At the r2SCAN meta-GGA level, the SrPb$_{3}$O$_{4}$(10-13) surface in P-62c (remark: perhaps lowered by a distortion) shows a surface formation energy of 0.42 J/m².
According to RPBE, the YTi$_{4}$Co$_{5}$(1 1 0) surface in P4/mmm (slab: large) has a C adsorption energy (RPBE) of 1.09 eV, an O adsorption energy (RPBE) of -2.26 eV and a DFT-RPBE ΔΔE_ads(C − O) of 3.346 eV.